First-principles data

| Compound | Functional | Formation energy relative to the atom in crystalline Si [eV] | Energy change in the hop [eV] | Migration barrier [eV] |
|---|---|---|---|---|
| Si(+1)–O–Si(+3) pathway for silicon migration at the interface of (110)-oriented silicon with SiO2 (structural model G, across 28: Si–O–Si = 150°) under an applied strain of -3.0% | HSE06 | 4.49 | 0.380 | 1.57 |